DFT results

[r2SCAN ΔSCF on r2SCAN+rVV10 geometries] bare, unpassivated (0001) surface of the α polymorph of Al2O3, surface Al atom (bonded to 6 O; 0.7 Å below the adsorbate-free surface's top heavy atom) beside reacted HCOOH (split into CHO2 (on Al) and H (on O)), coverage 0.73 per nm² (remark: other products may be lower): binding energy offset of the aluminum 2p3/2 photoemission peak from the substrate's own peak = 0.05 eV, Al 2p3/2 BE shift from the substrate line (initial-state part only) = -0.17 eV, core-hole screening contribution to the Al 2p3/2 BE shift relative to the substrate signal = 0.22 eV